With PBEsol+SOC, we obtain for V2Co (P-3m1) a total magnetic moment per atom of 0.32 Bohr magnetons per atom.
Calculations on Co2PtNi (Pmma, #51) (at p = 8 GPa) with rMS-RPBEl yield a total magnetic moment per atom of 1.16 Bohr magnetons per atom.
With N12, we obtain for MnPtNi2N (P4/mmm, #123) (ferromagnetic alignment) a total magnetic moment per atom of 0.71 Bohr magnetons per atom.
Calculations on IrCo (Pm-3m) (on the lattice of IrAl) with HSE06 hybrid DFT yield a total magnetic moment per atom of 1.74 Bohr magnetons per atom.
With HSE06 hybrid DFT, we obtain for MgCr5Te8 (F-43m) a total magnetic moment per atom of 1.14 Bohr magnetons per atom.
With DFT (PBEsol), we obtain for MgNi8 (I4/mmm, #139) (↑↓↑↓ spin stacking of (001) planes) a total magnetic moment per atom of 0.00 Bohr magnetons per atom.
Calculations on CrAu3 (P63/mmc, #194) (up-down-up-down spin configuration) with r2SCAN meta-GGA yield a total magnetic moment per atom of 0.00 Bohr magnetons per atom.
With HSE06 hybrid DFT, we obtain for NaTbO2 (Imma) a total magnetic moment per atom of 1.50 Bohr magnetons per atom.
Calculations on K2TaRuO6 (Fm-3m) with HSE06 hybrid DFT (remark: not the ground state) yield a total magnetic moment per atom of 0.30 Bohr magnetons per atom.
With DD-RSH-CAM, we obtain for CsOsF6 (R-3m, #166) (+1% [1-100] uniaxial strain, lateral dimensions fixed) a total magnetic moment per atom of 0.38 Bohr magnetons per atom.
With HSE06 hybrid DFT, we obtain for MoBr4 (C2/m, #12) (uniaxial strain ε = -0.8% along [001]) a total magnetic moment per atom of 0.20 Bohr magnetons per atom.
Calculations on CrPt7 (I4/mmm, #139) (uniaxial strain ε = -1.5% along [001]) with DFT (PBEsol) (remark: doubtful) yield a total magnetic moment per atom of 0.30 Bohr magnetons per atom.